a K2CuNbSe4(010) slab (space group #70) (t_film = 16.7 Å) was studied in BEEF-vdW, where its conduction band minimum below the vacuum level equals 3.8 eV. Within r2SCAN, an Al2TeSe4(100) slab (space group #87) (t_film = 11.2 Å) is found to have a conduction band minimum below the vacuum level of 4.9 eV. Within PBEsol, a FrNa2SbS4(100) slab (space group #121) (t_film = 11.0 Å) is found to have a conduction band minimum below the vacuum level of 3.7 eV. Within HISS, an AgPS(100) slab (space group #62) (t_film = 17.7 Å) is found to have a conduction band minimum below the vacuum level of 4.1 eV. The (100) surface of Sr5S4Se (space group C2/m) (6.1 Å film) was studied in r2SCAN, where its conduction band minimum below the vacuum level equals 2.7 eV. The (10-11) surface plane of CaTiO3 (calcium titanate) (space group #148) (t_film = 17.4 Å) was studied in HSE06, where its conduction band minimum below the vacuum level equals 0.9 eV. Within PBEsol, a MgCd4S2Te3(11-20) slab (space group #160) (t_film = 6.6 Å) is found to have a conduction band minimum below the vacuum level of 3.9 eV. an Al2NP(11-20) slab (space group #160) (t_film = 8.7 Å) was studied in LAK, where its conduction band minimum below the vacuum level equals 3.9 eV.